Computed values

Calculations on the thallium chromium oxide Tl₄Cr₈O₂₅ [P1] with r2SCAN+U yield a cell volume per atom of 16.0 Å3/atom.

Calculations on intermetallic FePd₃ [P6₃/mmc] with r²SCAN yield a cell volume per atom of 14.4 Å3/atom.